With SevenNet-0 (machine-learned potential), we obtain for Ta$_4$Au (I4/m, No. 87) (remark: doubtful: it relaxed to a cell whose proportions differ from the given one's by over 8%) a volume per atom of 18 Å³/atom.